First-principles data

2H-WSe2 [P63/mmc], calcium-for-tungsten substitution (Ca_W)
functional: HSE06
d_NN(Ca–Se) at q = 0: 2.68 Å
magnitude of the Ca displacement from its lattice site for defect charge 0: 0.03 Å
d_NN(Ca–Se) at q = -1: 2.69 Å
magnitude of the Ca displacement from its lattice site for defect charge -1: 0.02 Å